Computed values

r²SCAN gives the neutral Pt vacancy (VPt) (next to 2 Mo, 6 Ni and 4 Pt) in MoPt6Ni5 (space group Cmmm) (36-site supercell, all Δμ = 0 relative to the elemental phases) a formation energy E_f of 1.62 eV.
BLYP gives a neutral Pd-on-S antisite in Pd3Ag2S (space group P4132) (24-atom cell, from the pure elements) (remark: doubtful: it includes the strain energy of another functional's geometry) a formation energy E_f of 1.87 eV.
HSE gives a neutral Se-on-S antisite defect (SeS) (site 1 of 5) in Hg2Zn6S5Se3 (space group R3m) (48-site supercell, all Δμ = 0 relative to the elemental phases) a formation energy E_f of 0.02 eV.
DFT-LDA gives a neutral Se-on-Pb antisite defect (SePb) in lead monoselenide (PbSe) (space group P-3m1) (36-atom simulation cell, Pb-rich chemical potentials) (remark: doubtful: the cell's symmetry or starting geometry may have kept it from a lower structure) a formation energy E_f of 3.17 eV.
MS1 gives the neutral Zn vacancy (VZn) in La2NiZnO6 (space group C2/m) (40-site supercell, all Δμ = 0 relative to the elemental phases) (remark: doubtful: it includes the strain energy of another functional's geometry) a formation energy E_f of 4.79 eV.
r2SCAN+D3(BJ) predicts that the neutral N vacancy (VN) (site 4 of 5) in Nb5WCN5 (space group Cm) (36-site supercell, all Δμ = 0 relative to the elemental phases) has a formation energy E_f of 3.13 eV.
HSE gives the neutral Si vacancy (Vac_Si) in V2CSi (space group P6_3/mmc) (32-site supercell, all Δμ = 0 relative to the elemental phases) (remark: doubtful: it includes the strain energy of another functional's geometry) a formation energy E_f of 2.11 eV.
MACE-MPA-0 (machine-learned potential) gives a neutral In-on-Ca antisite in Ca2Pt3InGa4 (space group P-4m2) (30-atom cell, from the pure elements) a formation energy E_f of 2.13 eV.